Calculated properties

Formula; Symmetry; System; Method; Remark; Result
NiAu3As8; R-3; -; DFT-PBEsol; -; "C33 155.8 GPa; C44 56.13 GPa; Poisson's ratio (Voigt–Reuss–Hill average) 0.321"
LiLuSTe (11-20); P3m1; t_film = 6.1 Å; DFT-PBEsol; -; ionization potential 5.00 eV
Ti2Mn2Ir2ZnAl; P-4m2; neutral aluminum vacancy, simulation box of 32 atoms; DFT-r2SCAN; doubtful; "DOS within ~0.4 eV of EF 0.617 states/eV per atom; spin polarisation of the electronic states near the Fermi level -4.65 %; total spin moment per cell 29.8 μB; maximum site-projected spin moment 3.952 μB"
Mg2Ni4C (001); I41/amd; t_film = 5.6 Å; MACE-MPA-0 (machine-learned potential); -; surface energy γ 1.49 J/m^2
BaMg2AgSi; I4mm; neutral silver vacancy, supercell size: 25 atoms, reference: pure elements; DFT-HSE06; doubtful: it includes the strain energy of another functional's geometry; formation energy 0.98 eV
ScPo (11-20); P63/mmc; t_film = 4.0 Å; BEEF-vdW; -; DOS within ~0.2 eV of EF 1.062 states/eV per atom
KNa2NiO2; I4/mmm; neutral Ni vacancy, 30-atom cell, from the pure elements; mBEEF; doubtful: it includes the strain energy of another functional's geometry; formation energy -0.05 eV
MgAgSb; I-4c2; gold on the silver site (9-fold site), 1 of 8 replaced; r2SCAN-L; doubtful: it includes the strain energy of another functional's geometry; substitutional energy -0.38 eV
Lu2CCl2; R-3m; sheet, 1 layer; rev-vdW-DF2; -; ionization potential 5.85 eV
BaSrMg2Si2; P4mm; P substituting for Si (site 2 of 2), 1 in 16; DFT-PBEsol; -; substitutional energy -1.17 eV
CsRbCd2P2; P-3m1; neutral rubidium vacancy, supercell size: 24 atoms, reference: pure elements; DFT-HSE06; doubtful: it includes the strain energy of another functional's geometry; formation energy 2.18 eV
Y6Al2N (111); Fm-3m; t_film = 5.5 Å; DFT-HSE06; -; DOS within ~0.2 eV of EF 1.060 states/eV per atom
Y2ZnIn (110); Fm-3m; t_film = 12.8 Å; DFT-HSE06; -; computed electronic band gap 0.00 eV
SnSi15; Cm; neutral tin-on-silicon antisite (site 4 of 15), simulation box of 48 atoms; TM; -; computed energy gap between occupied and unoccupied states 0.000 eV
CaZr5N6; C2/m; -; BEEF-vdW; -; DOS within ~0.4 eV of EF 0.278 states/eV per atom
RbYIn2Cl6; R3; neutral yttrium self-interstitial, simulation box of 30 atoms; AM05; -; "total spin moment per cell 1 μB; maximum site-projected spin moment 0.436 μB"
In2Al2Se3S; Cm; -; DFT-r2SCAN; -; "volumetric mass density 4.023 g/cm3; nearest-neighbor distance averaged over all atoms 2.446 Å; lattice parameter along the a axis 11.02 Å; b lattice parameter 5.922 Å; lattice constant c 7.009 Å; conventional-cell β 93.94 °"
YGe; C2/c; neutral Ge-on-Y antisite, 32-atom cell; DFT-r2SCAN; -; "mean outward relaxation of the nearest neighbours around the defect 0.046 Å; maximum host-atom displacement 0.380 Å"
Sc2Ag3; I4/mmm; -; PET-OMat-S (machine-learned potential); without LO-TO splitting; highest-frequency Γ mode without LO–TO splitting 207 cm⁻¹
Sc5Ga2N7; C2/m; neutral nitrogen vacancy (site 4 of 4), supercell size: 42 atoms, reference: pure elements; PET-OMat-S+D3(BJ) (machine-learned potential); -; formation energy 3.08 eV
LiC2HO2 (110); P-1; t_film = 8.9 Å; HISS; -; ionization potential 8.44 eV
Rh4Cu (10-11); R-3m; t_film = 6.9 Å; HSE12s; -; DOS within ~0.2 eV of EF 0.784 states/eV per atom
In3AlAs2Sb2 (11-20); P3m1; t_film = 10.9 Å; DFT (LDA); -; ionization potential 4.96 eV
Hf2ZrS4Se2; C2; two-dimensional (2D) nanosheet, 2L; rVV10; -; electron affinity 5.28 eV
NbPt3Al2 (101); P4/mmm; t_film = 10.9 Å; DFT-HSE06; doubtful: it includes the strain energy of another functional's geometry; surface energy γ 2.03 J/m^2
MgCd2Zn3Te6; Pm; phosphorus on the tellurium site (site 3 of 6), 1 of 12 replaced; r2SCAN+D4; -; "computed width of the largest electronic gap close to EF 1.661 eV; computed energy gap between occupied and unoccupied states 0.000 eV"
LaPd2Al3; P6/mmm; indium on the aluminum site, x_In = 5.56%; DFT-r2SCAN; -; "lattice parameter along the a axis 5.510 Å; lattice constant c 4.271 Å; average distance from the impurity site to the 8 nearest atoms 2.799 Å; atomic volume change ΔΩ/Ω0 1.038 %"
MgZn2Te3 (010); Cc; t_film = 19.8 Å; PET-OMat-S (machine-learned potential); -; surface energy γ 0.27 J/m^2
Sr2ZrO4 (010); Pbam; t_film = 15.3 Å; DFT-PBEsol; -; ionization potential 4.41 eV
CsAgO; I4/mmm; Pb substituting for Ag, 1 in 12; DFT (LDA); -; "total spin moment per cell 0.998 μB; maximum site-projected spin moment 0.650 μB"
Rb2PdCl3I; Amm2; -; r2SCAN+rVV10; -; formation energy per atom -1.58 eV per atom
Fr4TlBr5; I4; -; DFT-PBEsol; doubtful; conduction-band effective mass 0.93 mₑ